When HfMoMn4 (F-43m) is calculated with PBEsol, the net magnetic moment is 0.00 μB/atom.
We ran r2SCAN on MoCrB2 (I4_1md) and found that its density is 7.48 g/cm³, its cohesive energy is 5.82 eV/atom and its states at Fermi level is 0.482 per eV per atom.
We ran r2SCAN+DMFT at 600 K with a fixed double counting, paramagnetic on Ti8C (Fm-3m) (double counting: fixed, bands: r2scan, kelvin: 600) and found that its paramagnet's gap by DMFT is 0.0 eV, its mass enhancement by DMFT is 1.17, its electronic heat capacity coefficient γ by DMFT, per formula unit is 24.4 mJ/(mol K²), its paramagnet's largest lasting local moment along one axis by DMFT is 0.20 μB and its largest instantaneous local moment along one axis by DMFT is 1.65 μB.
We ran r2SCAN+rVV10 on CuHgO2 (P21/c) and found that its net magnetic moment is 0.00 μB/atom.
When Mn3Fe5B4 (Cmmm) is calculated with r2SCAN, the formation energy is -0.23 eV/atom.
We ran r2SCAN+U on ZnCoB2O5 (C2/c) and found that its net magnetic moment is 0.00 μB/atom.
We ran r2SCAN+U on LiAl2Mo3O8 (R-3m) and found that its density is 5.26 g/cm³.
When BaMgSb2 (Pnma) is calculated with r2SCAN+rVV10, the shear modulus is 25 GPa and the Young's modulus is 61 GPa.